At the r²SCAN+U level, B-site ordered inverse spinel NiFe2O4 (P4122) shows an energy of formation of -1.6 eV per atom. As measured, NiFe2O4 (trevorite, Fd-3m) has a formation enthalpy of -258.1 kcal/mol, or -1.599 eV/atom.

According to r2SCAN, orthorhombic Sr3IrO5 (Pnnm) has a largest atomic moment of 0.30 μB, a magnetisation of 0.00 T and a lead of parallel spins over the best other order of -15.8 meV per magnetic atom.

According to r2SCAN, orthorhombic Lu3InC (Cmcm) has a volume of 22 Å³ per atom.

At the r2SCAN level, cubic V3WFe8Ga4 (Pm-3m) shows an energy of formation of -0.1 eV per atom.

According to PET-MAD, harmonic, on a structure that the potential relaxed and DFT didn't, orthorhombic ZrAu2AsP (Pmmn) has a lowest optical phonon at Γ (negative if imaginary) by a learned potential of 5 cm⁻¹, a highest phonon at Γ without the LO shift by a learned potential of 328 cm⁻¹, a lowest phonon among the waves that double the cell (negative if imaginary) by a learned potential of 2 cm⁻¹, a most imaginary phonon (negative, or 0 if there is none) by a learned potential of 0 cm⁻¹, a top of the phonon spectrum by a learned potential of 328 cm⁻¹ and a mean phonon frequency by a learned potential of 148 cm⁻¹.

According to r²SCAN+U, monoclinic Ni2ScNbO6 (Pc) has a largest atomic moment of 1.67 μB, a magnetisation of 0.00 T and a lead of parallel spins over the best other order of -10 meV per magnetic atom.

At the HSE06 level, orthorhombic Cs4Ag2VPS8 (F222) shows a calculated band gap of 2.2 eV.

At the r2SCAN level, SrMo5O8 (P21/c) shows a net moment of 0.0 μB per atom.